Calculated properties

Q: What does r²SCAN give for NiAs-type PdTe?
A: The near-Fermi-level density of states (DOS, window half-width ≈ 0.2 eV) is 0.517 states/eV per atom, the average electron speed at the Fermi level is 5.780 10⁵ m/s, the polycrystalline shear modulus in the Voigt-Reuss-Hill approximation is 19.19 GPa, the VRH Young's modulus is 54.28 GPa, the elastic constant C11 is 137.6 GPa and the elastic constant C12 is 104.9 GPa.

Task: estimate the PET-OMat-S (machine-learned potential) result for ScMnSn in Pnma.
Answer: lowest optical-branch frequency at the BZ center (negative for an imaginary mode) 58.89 1/cm

Q: What does MACE-MPA-0 (machine-learned potential) give for Ba₂AgAu₄Sb₃ in P4̄m2 (+0.75% uniaxial strain along [110])?
A: The V/N is 26.9 A^3/atom.

Task: estimate the r2SCAN+D3(BJ) result for Cu₃Ga₃Se₄Te₂ in Cm.
Answer: mass density 5.477 g/cm^3, mean nearest-neighbour (NN) spacing 2.394 Å, a 16.04 Å, unit-cell parameter b 3.951 Å, c 10.24 Å and conventional-cell β 114.9 degrees

Task: estimate the PBEsol+D3(BJ) result for Mg₂Y₆N in Fm3̄m (-1.6% biaxial strain in the (001) plane).
Answer: near-Fermi-level density of states (DOS, window half-width ≈ 0.2 eV) 1.157 states/eV per atom, strain-induced change in total energy 4.330 meV atom⁻¹ and mean in-plane normal stress in the tension-positive convention -1.725 GPa

Task: estimate the r2SCAN+D3(BJ) result for Cs2AuBi in Cmcm.
Answer: V/N 43.0 A^3/atom

Task: estimate the TM result for Ba₂LaNbO₆ in C2/m (+3% uniaxial strain along [010], other dimensions held).
Answer: calculated smallest valence-to-conduction band gap at the same k-point 3.212 eV

Q: What does optPBE-vdW give for ZrTaSnSe₆ in Cm?
A: The E_form is -0.82 eV per atom.

Task: estimate the PBEsol+DMFT result for V₂InN in P6₃/mmc.
Answer: largest persistent d-electron local moment in the paramagnet 0.300 Bohr magnetons, instantaneous d-shell moment (maximum over sites) 1.857 Bohr magnetons and effective mass enhancement 1.364

Task: estimate the PET-OMat-S (machine-learned potential) result for Rb₃Ag₃As₂ in R3̄m.
Answer: E_form -0.34 eV per atom

Q: What does HSE06 give for Na₂SnF₆ in P3̄1m?
A: The calculated bandgap is 7.53 eV.

Q: What does PBEsol give for Mg₂Hf₇O₁₆ in R3̄?
A: The conduction-band effective mass is 0.72 m0.

Task: estimate the TPSS result for NbAg₂ in P6/mmm (on the lattice of NbCu2).
Answer: calculated bandgap 0.00 eV

Q: What does r²SCAN give for TaPt₆Sn in P4/mmm?
A: The near-Fermi-level density of states (DOS, window half-width ≈ 0.2 eV) is 0.471 states/eV per atom, the polycrystalline shear modulus in the Voigt-Reuss-Hill approximation is 72.83 GPa, the VRH Young's modulus is 198.2 GPa, the elastic constant C11 is 344.4 GPa, the elastic constant C12 is 191.6 GPa and the elastic constant C13 is 185.2 GPa.

Task: estimate the r²SCAN result for IrCoSi₄ in R3̄m.
Answer: mass density 7.257 g/cm^3, mean nearest-neighbour (NN) spacing 2.332 Å, a 3.844 Å, c 38.99 Å and Ir-site bond length averaged over the 8 nearest neighbours 2.452 Å

Q: What does MACE-MPA-0 (machine-learned potential) give for IrPtAg₂Al₄ in P4mm (-1.5% uniaxial strain along [100])?
A: The V/N is 15.3 A^3/atom.

Q: What does CHGNet 0.3.0 (machine-learned potential) give for Fe₆GaTl in P4/mmm (remark: doubtful: it relaxed to a cell whose proportions differ from the given one's by over 8%)?
A: The V/N is 13.4 A^3/atom.

Q: What does WC give for VFePdNi in P2/m (on the lattice of MnFePdNi)?
A: The calculated bandgap is 0.00 eV.

Task: estimate the MS1 result for CdCeCu2 in P63/mmc (remark: doubtful: it includes the strain energy of another functional's geometry).
Answer: E_form -0.15 eV per atom

Q: What does LDA give for TaNiPt in C2/m (at 6 GPa) (remark: doubtful: the average over energy may be far from the value at the Fermi level itself, and can even change the other way)?
A: The near-Fermi-level density of states (DOS, window half-width ≈ 0.4 eV) is 0.491 states/eV per atom.

Task: estimate the HSE06 result for Cs₂Sn₂STe₂ in C2/m.
Answer: calculated smallest valence-to-conduction band gap at the same k-point 0.967 eV and hole conductivity effective mass (directional harmonic mean) 0.158 m0

Q: What does r²SCAN give for Nb₆Fe₇ in R3̄m (at 4 GPa)?
A: The near-Fermi-level density of states (DOS, window half-width ≈ 0.4 eV) is 0.918 states/eV per atom, the spin polarization near EF is 4.25 % and the maximum site-projected spin moment is 2.297 Bohr magnetons.

Q: What does PET-OMat-S (machine-learned potential) give for MnFe₅In₄ in P4/mmm?
A: The elastic constant C44 is 60.00 GPa and the Hill-averaged Poisson ratio is 0.338.

Task: estimate the BEEF-vdW result for Ba₂MgAg₃Sn₄ in P4̄m2.
Answer: E_form -0.40 eV per atom